Tl atom inserted into amorphous SiO2, charge +3, mean over cells' lowest sites by DFT-r2SCAN (remark: a learned potential made the glass) -> q_Bader(Tl) 1.73 e, N↑ − N↓ 0 Bohr magnetons